DFT results

Cl_O in a-InGaZnO4 (cooling rate 3 K/ps), threefold O site in the pristine host, with Ga at 1.87 Å, Zn at 2.06 Å and In at 2.12 Å by HSE06 (relaxed in HSE06) (remark: a learned potential made the glass; not checked against measurements; one site in one model) → reaction energy E_r for occupying the vacant O site from ½Cl2 (charge state going from 0 to +1, electron chemical potential at the CBM, negative if downhill) -2.31 eV, reaction energy E_r for occupying the vacant O site from ½Cl2 (charge state going from +2 to +1, electron chemical potential at the CBM, negative if downhill) -2.55 eV
F occupying the oxygen site in amorphous 1:1:4 In-Ga-Zn oxide, first shell of the O site before the defect is introduced: Ga at 1.82 Å, Zn at 1.89 and 1.92 Å by HISS (remark: a learned potential made the glass; not checked against measurements; one site in one model) → reaction energy E_r for occupying the vacant O site from ½F2 (charge state going from 0 to +1, electron chemical potential at the CBM, negative if downhill) -4.48 eV, reaction energy E_r for occupying the vacant O site from ½F2 (charge state going from +2 to +1, electron chemical potential at the CBM, negative if downhill) -5.92 eV
F_O defect in a-In-Zn-O (In/Zn = 1/3), 4-fold O site, pre-defect Zn–O distances 1.92/1.96/1.99/2.02 Å by DFT (r2SCAN) (remark: a learned potential made the glass; not checked against measurements; one site in one model; includes a lasting rearrangement of the glass) → reaction energy E_r for occupying the vacant O site from ½F2 (charge state going from 0 to +1, electron chemical potential at the CBM, negative if downhill) -4.95 eV, reaction energy E_r for occupying the vacant O site from ½F2 (charge state going from +2 to +1, electron chemical potential at the CBM, negative if downhill) -3.85 eV
F_O defect in a-Ga-Zn-O (Ga/Zn = 2/1), O site, d(Ga–O) = 1.80, 1.84 Å and d(Zn–O) = 2.13 Å in the defect-free cell by HSE06 (relaxed in HSE06) (remark: a learned potential made the glass; not checked against measurements; one site in one model) → reaction energy E_r for occupying the vacant O site from ½F2 (charge state going from 0 to +1, electron chemical potential at the CBM, negative if downhill) -3.31 eV, reaction energy E_r for occupying the vacant O site from ½F2 (charge state going from +2 to +1, electron chemical potential at the CBM, negative if downhill) -4.30 eV